With RPBE//r²SCAN+rVV10, we obtain for Mo(C6H6)2 adsorbed on bare (0001) face of ruthenium (1.01 nm² supercell) (remark: not checked against measurements; a structure isn't fully relaxed; crowded by its periodic images; the adsorbed molecule has a nearly broken bond) a non-dissociative adsorption energy (negative if bound) of -1.23 eV.
With LAK on r²SCAN geometries, we obtain for an In atom (bonded to 6 O; 3.66 Å from the defect) at an O vacancy holding one H (charge +1; as H on metal; the missing O was bonded to 1 In, 2 Ga and 1 Zn; nearest metals Ga at 1.8 Å, Zn at 2.1 Å, In at 2.3 Å, Ga at 2.3 Å and Ga at 3.4 Å) in amorphous InGaZnO4 (remark: such values missed their lab check, which had only other elements; a learned potential made the glass) a C_Q(¹¹⁵In) of 202 MHz.